Task: estimate the PBEsol ΔSCF on r2SCAN+rVV10 geometries result for a surface Hf atom (bonded to 6 O, and to C of the adsorbate; 0.9 Å below the adsorbate-free surface's top heavy atom; one of 2 alike) beside the adsorbed product of the step CCTBA → CO* + C11H10Co2O5* (CCTBA dissociates at its Co-C bond) on clean monoclinic HfO₂(1̄11) slab (areal coverage of 0.76 per square nanometer) (remark: its lab check passed, but had no case like this; its calibration, in a metal, may not carry over; the product may have lower forms; less sure, as electrons probably drifted into a level that the hole pulls down; less sure for a transition metal in a compound).
Answer: Hf 4f7/2 core-level binding energy (CLBE, from the surface's pre-adsorption vacuum level, aligned to one measured peak) 21.09 eV